Calculated properties

AuK3I in P21/m, No. 11 | r²SCAN+rVV10 | volume 40.7 Å³/atom
ScRb3O3 in C2/m, No. 12 | r2SCAN | volume 21.8 Å³/atom